Computed values

Crystal; Method; Work of separation [J m⁻²]; Shortest interfacial contact distance [Å]; Work function difference (PrH₂ minus TiN) [eV]
PrH₂(110) on top of TiN(100); r2SCAN+rVV10; 0.975; 2.16; -0.941